Simulation summary

intermetallic VWPd₄(101) surface (P4/mmm), 10.6 Å film
functional: r2SCAN
remark: doubtful
mean NN distance: 2.623 Å
vertical distance between the film's topmost and bottommost nuclei: 9.832 Å
separation of the closest pair of atoms: 2.548 Å

barium copper germanide BaCuGe₃, thin film exposing the (100) face, about 9 Å thick (on the ordered crystal's own axes), with Pt for the outermost Cu
functional: PBEsol
mean NN distance: 2.648 Å
vertical distance between the top and bottom atoms: 6.910 Å
distance from a substituent to the closest unsubstituted atom of the slab: 2.434 Å

intermetallic YRu₄Sn₆(001) surface (I4̄2m), 14.7 Å film
functional: r2SCAN
mean NN distance: 2.669 Å
vertical distance between the film's topmost and bottommost nuclei: 13.81 Å
separation of the closest pair of atoms: 2.568 Å

MgZn2SSe2 (P3m1), (11-20) surface, 4.0 Å film
functional: HSE06
mean NN distance: 2.356 Å
vertical distance between the film's topmost and bottommost nuclei: 2.682 Å
separation of the closest pair of atoms: 2.283 Å

intermetallic Sc₂PtSn(110) surface (P4/mmm), 4.6 Å film
functional: r2SCAN
mean NN distance: 2.766 Å
vertical distance between the film's topmost and bottommost nuclei: 2.663 Å
separation of the closest pair of atoms: 2.646 Å

Hf2TiSi2 (P4/mbm), (101) surface, 11.3 Å film
functional: r2SCAN
mean NN distance: 2.560 Å
vertical distance between the film's topmost and bottommost nuclei: 10.51 Å
separation of the closest pair of atoms: 2.382 Å

Ta₄SnC₂P(112̄0) surface (P6̄m2), 8.1 Å film
functional: r2SCAN
mean NN distance: 2.275 Å
vertical distance between the film's topmost and bottommost nuclei: 7.031 Å
separation of the closest pair of atoms: 2.071 Å

ErCu2In (Fm-3m), (110) surface, 6.9 Å film
functional: PBEsol
mean NN distance: 2.732 Å
vertical distance between the film's topmost and bottommost nuclei: 4.989 Å
separation of the closest pair of atoms: 2.702 Å